{"formula": "C54-TiSi2", "case": "dilute limit of Ru doping", "xc": "r2SCAN meta-GGA", "remark": "it replaces Ti; with a chemical potential of -1.59 eV for the replaced atom", "solution energy E_sol (elemental solute reference) [eV]": -1.15}
{"formula": "black phosphorus (P)", "case": "dilute limit of Al doping", "xc": "r²SCAN+rVV10", "remark": "it replaces P", "solution energy E_sol (elemental solute reference) [eV]": 0.33, "enthalpy of solution at saturation [eV]": 1.79, "solute-induced volume change [Å³ per solute atom]": 2.8}
{"formula": "D022 TiAl3", "case": "dilute limit of Sn doping", "xc": "r2SCAN meta-GGA", "remark": "it replaces Al; with a chemical potential of -0.31 eV for the replaced atom", "solution energy E_sol (elemental solute reference) [eV]": 0.19}
{"formula": "EuCdPb", "sg": "No. 186", "case": "dilute limit of P doping", "xc": "r2SCAN meta-GGA", "remark": "it replaces Pb; with a chemical potential of -0.78 eV for the replaced atom", "solution energy E_sol (elemental solute reference) [eV]": -0.80}
{"formula": "δ-WN", "case": "dilute substitutional Sr on the W site (Sr_W)", "xc": "r2SCAN meta-GGA", "remark": "with a chemical potential of 0.0 eV for the replaced atom", "solution energy E_sol (elemental solute reference) [eV]": -0.25}
{"formula": "Ta3Ni20B6", "sg": "No. 225", "case": "dilute limit of Cu doping", "xc": "r2SCAN meta-GGA", "remark": "it replaces Ta; with a chemical potential of -1.67 eV for the replaced atom", "solution energy E_sol (elemental solute reference) [eV]": -0.03}
{"formula": "FeNi8", "sg": "No. 139", "case": "dilute limit of Al doping", "xc": "r2SCAN meta-GGA", "remark": "it replaces Fe; with a chemical potential of -0.54 eV for the replaced atom", "solution energy E_sol (elemental solute reference) [eV]": -1.44}
{"formula": "ScPtZn", "sg": "Cmcm", "case": "dilute S solute", "xc": "r2SCAN meta-GGA", "remark": "it replaces Pt; with a chemical potential of -2.18 eV for the replaced atom", "solution energy E_sol (elemental solute reference) [eV]": -1.91}
{"formula": "Ti4Ge3Si", "sg": "No. 11", "case": "dilute limit of Sb doping", "xc": "r2SCAN meta-GGA", "remark": "it replaces Ge; with a chemical potential of 0.0 eV for the replaced atom", "solution energy E_sol (elemental solute reference) [eV]": 1.21}
{"formula": "ω-WB2", "case": "dilute substitutional O on the B site (O_B)", "xc": "r2SCAN meta-GGA", "remark": "with a chemical potential of -0.25 eV for the replaced atom", "solution energy E_sol (elemental solute reference) [eV]": 0.60}
{"formula": "MoN", "sg": "No. 194", "case": "dilute substitutional Ta on the Mo site (Ta_Mo)", "xc": "r2SCAN meta-GGA", "remark": "with a chemical potential of 0.0 eV for the replaced atom", "solution energy E_sol (elemental solute reference) [eV]": -1.95}
{"formula": "SrPtIn", "sg": "No. 62", "case": "dilute limit of Ni doping", "xc": "r2SCAN meta-GGA", "remark": "it replaces Pt; with a chemical potential of -1.48 eV for the replaced atom", "solution energy E_sol (elemental solute reference) [eV]": 0.43}
{"formula": "WMo", "sg": "Fd-3m", "case": "dilute Fe solute", "xc": "r2SCAN meta-GGA", "remark": "it replaces Mo; with a chemical potential of 0.0 eV for the replaced atom", "solution energy E_sol (elemental solute reference) [eV]": 0.67}
{"formula": "YNi12B6", "sg": "R-3m", "case": "dilute Sb solute", "xc": "r2SCAN meta-GGA", "remark": "it replaces Y; with a chemical potential of -2.38 eV for the replaced atom", "solution energy E_sol (elemental solute reference) [eV]": 1.86}
{"formula": "B35 CoSn", "case": "dilute limit of Si doping", "xc": "r2SCAN meta-GGA", "remark": "it replaces Sn; with a chemical potential of 0.0 eV for the replaced atom", "solution energy E_sol (elemental solute reference) [eV]": -0.20}
{"formula": "HfCoSi", "sg": "No. 62", "case": "dilute limit of P doping", "xc": "r2SCAN meta-GGA", "remark": "it replaces Si; with a chemical potential of -1.59 eV for the replaced atom", "solution energy E_sol (elemental solute reference) [eV]": -2.43}
{"formula": "Cu7Ag", "sg": "No. 225", "case": "dilute limit of Si doping", "xc": "r2SCAN meta-GGA", "remark": "it replaces Ag; with a chemical potential of 0.0 eV for the replaced atom", "solution energy E_sol (elemental solute reference) [eV]": -0.77}
{"formula": "Sn3Ge", "sg": "P-4m2", "case": "dilute W solute", "xc": "r2SCAN meta-GGA", "remark": "it replaces Sn; with a chemical potential of 0.0 eV for the replaced atom", "solution energy E_sol (elemental solute reference) [eV]": 3.51}
{"formula": "CaPdSi", "sg": "No. 14", "case": "dilute limit of P doping", "xc": "r2SCAN meta-GGA", "remark": "it replaces Si; with a chemical potential of -0.62 eV for the replaced atom", "solution energy E_sol (elemental solute reference) [eV]": -1.27}
{"formula": "rock-salt TaC", "sg": "No. 225", "case": "dilute limit of Cu doping", "xc": "r2SCAN meta-GGA", "remark": "it replaces Ta; with a chemical potential of -1.38 eV for the replaced atom", "solution energy E_sol (elemental solute reference) [eV]": 2.43}
{"formula": "Ta3AlC2", "sg": "No. 194", "case": "dilute limit of Ir doping", "xc": "r2SCAN meta-GGA", "remark": "it replaces Al; with a chemical potential of -0.37 eV for the replaced atom", "solution energy E_sol (elemental solute reference) [eV]": 0.50}
{"formula": "B2 CoGa", "sg": "Pm-3m", "case": "dilute Sr solute", "xc": "r2SCAN meta-GGA", "remark": "it replaces Ga; with a chemical potential of -0.38 eV for the replaced atom", "solution energy E_sol (elemental solute reference) [eV]": 4.00}
{"formula": "BiTi8O7", "sg": "Cmmm", "case": "dilute S solute", "xc": "r2SCAN meta-GGA", "remark": "it replaces O; with a chemical potential of -5.18 eV for the replaced atom", "solution energy E_sol (elemental solute reference) [eV]": -1.74}
{"formula": "Ba2Mn3Sb2O2", "sg": "I4/mmm", "case": "dilute Cu solute", "xc": "r2SCAN meta-GGA", "remark": "it replaces Mn; with a chemical potential of -0.07 eV for the replaced atom", "solution energy E_sol (elemental solute reference) [eV]": 0.12}
{"formula": "Y3Rh", "sg": "No. 62", "case": "dilute limit of P doping", "xc": "r2SCAN meta-GGA", "remark": "it replaces Rh; with a chemical potential of -2.08 eV for the replaced atom", "solution energy E_sol (elemental solute reference) [eV]": -3.35}
{"formula": "Ta2GaC MAX phase", "sg": "No. 194", "case": "dilute substitutional B on the C site (B_C)", "xc": "r2SCAN meta-GGA", "remark": "with a chemical potential of -1.09 eV for the replaced atom", "solution energy E_sol (elemental solute reference) [eV]": -1.13}
{"formula": "alpha-Ta5Si3", "sg": "No. 140", "case": "dilute substitutional B on the Si site (B_Si)", "xc": "r2SCAN meta-GGA", "remark": "with a chemical potential of -1.54 eV for the replaced atom", "solution energy E_sol (elemental solute reference) [eV]": -1.67}
{"formula": "Nb2AlC MAX phase", "sg": "No. 194", "case": "dilute limit of S doping", "xc": "r2SCAN meta-GGA", "remark": "it replaces Al; with a chemical potential of -0.49 eV for the replaced atom", "solution energy E_sol (elemental solute reference) [eV]": 0.40}
{"formula": "Co2Ta9S6", "sg": "P-62m", "case": "dilute Mn solute", "xc": "r2SCAN meta-GGA", "remark": "it replaces Co; with a chemical potential of -0.43 eV for the replaced atom", "solution energy E_sol (elemental solute reference) [eV]": 0.15}
{"formula": "L10 NiCu", "sg": "No. 123", "case": "dilute limit of Si doping", "xc": "r2SCAN meta-GGA", "remark": "it replaces Cu; with a chemical potential of 0.0 eV for the replaced atom", "solution energy E_sol (elemental solute reference) [eV]": -1.81}
{"formula": "Ta3Al2C", "sg": "No. 213", "case": "dilute limit of Co doping", "xc": "r2SCAN meta-GGA", "remark": "it replaces Al; with a chemical potential of -0.42 eV for the replaced atom", "solution energy E_sol (elemental solute reference) [eV]": -0.17}
{"formula": "LaRh3Si2", "sg": "No. 74", "case": "dilute limit of Ba doping", "xc": "r2SCAN meta-GGA", "remark": "it replaces La; with a chemical potential of -2.14 eV for the replaced atom", "solution energy E_sol (elemental solute reference) [eV]": -0.61}